When SiHMe3 adsorbed on hydroxylated monoclinic HfO2(001), with 7.6 bridging OH per nm² (0.95 intact molecules per nm²) is calculated with RPBE-D3//r2SCAN+rVV10 (remark: not checked against measurements), the ΔE_ads (negative means binding) is -0.65 eV. We ran DFT (r2SCAN) on InSb (F-43m) with C on 6.25% of the Sb sites (9.0×10²⁰ cm⁻³) (periodic array of neutral dopants, at the undoped r2SCAN+rVV10 lattice) (remark: not checked against measurements) and found that its average relative lattice constant change expected on relaxing the supercell is -1.476 %, its dopant lattice expansion coefficient β = (Δa/a)/N is -16.37 Å3 and its theoretical band gap change due to dopant-induced lattice strain alone is 0.270 eV.